DFT results

Formula & Space group & experiment & Theory & Remark & Result \\
\hline
ThGe & Fm3̄m & density 9.15 g/cm³ (NaCl type, pycnometry) & DFT-r2SCAN & - & density 8.95 g cm⁻³; energy relative to the most stable decomposition products -153 meV/atom; cohesive energy of the solid 5.82 eV/atom; DOS(E_F) 0.24 per eV per atom \\
Sb2AsS2 & C2/m & - & r2SCAN+rVV10, averaged at 300 K & - & mean hole effective mass m_h* 0.34 m_e \\
ordered Mg₀.₆Zn₀.₄O & I4/mmm & - & DFT-HSE06 & - & calculated E_g 4.0 eV \\
Ca₂TiSi₃O₁₀ & P1̄ & - & DFT-r2SCAN & without LO-TO splitting & highest optical phonon frequency at Γ 1008 cm^-1 \\